Computed values

Task: estimate the rev-vdW-DF2 result for fluorite europous fluoride.
Answer: spin moment of Eu 6.71 μB

Q: What does DFT-PBEsol give for EuBiW₂O₉ (No. 62)?
A: The spin moment of Eu is 5.94 μB.